LuSc3C3 [Cc, #9] / DFT-HSE06 / average distance between Sc and its 3 nearest neighbours 2.254 Å / average distance between Lu and its 3 nearest neighbours 2.342 Å